Computed values

Formula & Space group & Case & Functional & Calculated band gap [eV] & lab value \\
\hline
NiMnSb & I-4m2 & on the lattice of AuMnSb & DFT (PBEsol) & 0.00 & unstrained NiMnSb (C1_b half-Heusler, F-43m): band gap = 0 eV (metallic, no gap) \\
D019 Fe3Sn & P63/mmc & spins alternating (0001) planes & DFT (PBE) & 0.00 & - \\
HfMoC2 & R-3m & on the lattice of TiMoC2 & DFT (PBE) & 0.00 & - \\
HgBa$_2$B$_2$O$_6$ & No. 166 & - & DFT (PBE) & 1.55 & - \\
α-cristobalite SiO$_2$ & - & - & DFT (PBEsol) & 5.55 & SiO2 (quartz, P3121): band gap = 9.0 eV (approximate) \\
InBPSb & No. 160 & - & GW (G0W0@PBEsol) & 0.99 & - \\
Ta-W-Co compound Ta$_2$WCo$_9$ & No. 160 & +1.5% axial strain along [11$\bar{2}$0] at fixed cross-section & DFT (PBEsol) & 0.00 & - \\
w-BN & P63mc & - & DFT (PBEsol) & 4.95 & BN (hexagonal, P63/mmc): band gap = 5.9 eV \\
S4 V1 W1 & P$\bar{3}$m1, #164 & -1% biaxial strain in the (0001) plane & PBE+D3(BJ) & 0.00 & - \\
strontium titanium nickel phosphide (SrTiNi$_2$P$_2$) & No. 160 & - & DFT (PBEsol) & 0.00 & - \\
AlGa$_5$N$_4$P$_2$ & No. 8 & +2% biaxial strain parallel to (001) & DFT (PBE) & 0.00 & - \\
LaYPt4Si4 & P4mm & - & DFT (PBEsol) & 0.00 & - \\